When Al8 Fe3 (space group C2/c) is calculated with r²SCAN, the largest local moment is 0.97 μ_B and the magnitude of the spin polarization at the Fermi level is 0.0 %.
We ran r²SCAN on VNiSn (space group P63/mmc) and found that its largest local moment is 2.11 μ_B, its net magnetization is 0.00 T, its magnitude of the spin polarization at the Fermi level is 0.0 % and its energy of the lowest non-ferromagnetic order relative to the ferromagnetic state is -126 meV per magnetic atom.
We ran r²SCAN on As1 F3 Gd2 (space group P3̄m1) and found that its largest local moment is 6.91 μ_B, its net magnetization is 0.00 T and its energy of the lowest non-ferromagnetic order relative to the ferromagnetic state is -8 meV per magnetic atom.
When F2 O1 V1 (space group Cc) is calculated with r²SCAN, the largest local moment is 0.72 μ_B, the net magnetization is 0.00 T and the energy of the lowest non-ferromagnetic order relative to the ferromagnetic state is -7 meV per magnetic atom.
We ran r²SCAN on V2Ni3Si (space group R-3m) (remark: the magnetic order is undecided) and found that its largest local moment is 1.58 μ_B, its net magnetization is 0.20 T, its magnitude of the spin polarization at the Fermi level is 15 % and its energy of the lowest non-ferromagnetic order relative to the ferromagnetic state is -1 meV per magnetic atom.
We ran GGA-PBE on Eu1 Na4 Si2 Te6 (space group C2) and found that its largest local moment is 6.86 μ_B, its net magnetization is 0.20 T and its energy of the lowest non-ferromagnetic order relative to the ferromagnetic state is 0.0 meV per magnetic atom.
When Al2 Fe2 Mn11 Si3 (space group I4̄m2) is calculated with r²SCAN, the largest local moment is 3.44 μ_B, the net magnetization is 0.33 T and the magnitude of the spin polarization at the Fermi level is 64 %.
We ran r²SCAN on Co1 P1 Ru1 (space group P6̄2m) and found that its largest local moment is 1.03 μ_B, its net magnetization is 0.52 T, its magnitude of the spin polarization at the Fermi level is 26 % and its energy of the lowest non-ferromagnetic order relative to the ferromagnetic state is 25 meV per magnetic atom.